We ran optB88-vdW on Sc3Au3ZnSn2 (space group Amm2) (remark: doubtful: it includes the strain energy of another functional's geometry) and found that its ScAuSn–ScAuZn mixing energy (P-62m endmembers as reference) is -38.32 meV per atom.